Simulation summary

According to r²SCAN+rVV10, orthorhombic U2Cs2S5 (Cmce) has a shortest U–S bond length of 2.70 Å and a shortest Cs–S bond length of 3.45 Å. According to r²SCAN+rVV10, K2Ce2Se5 (Cmce) has a shortest Ce–Se bond length of 2.84 Å and a shortest K–Se bond length of 3.24 Å. At the r²SCAN level, tetragonal AlRu5Ge4 (P4/mmm) shows a shortest Ru–Ge bond length of 2.54 Å and a shortest Ru–Al bond length of 2.62 Å. According to r²SCAN, CuAlGe2S6 (C2/c) has a shortest Ge–S bond length of 2.23 Å, a shortest Al–S bond length of 2.25 Å and a shortest Cu–S bond length of 2.27 Å.